Calculated properties

crystal; symmetry; case; functional; calculated band gap [eV]
Mo1 Sn2(0001) surface; P6₂22; film thickness 9.8 Å; LDA; 0.00